DFT results

ZnSiO3 (R32), -3% uniaxial strain along [0001], other dimensions held / DFT-PBEsol / calculated smallest direct gap 3.845 eV